Calculated properties

formula	functional	remark	log10 of the upper-bound rate coefficient in s⁻¹ (300 °C, 100 Pa N₂ buffer gas)
gas-phase reaction CH2CHNCCH2 → CH2CN + CH2CH	a collision-limit estimate on PBE0-D3(BJ) with Lindemann falloff	not checked against measurements	-7.7
the gas-phase reaction CH3CH2N(CH3)CH3 → CH3CH2NCH3 + CH3	a collision-limit estimate on CCSD(T)//PBE0-D3(BJ) with Lindemann falloff	not checked against measurements	-10.2
gas-phase reaction Al(CH3)I2 → Al(CH3)I + I	a collision-limit estimate on ωB97M-V//PBE0-D3(BJ) with Lindemann falloff	not checked against measurements	-14.1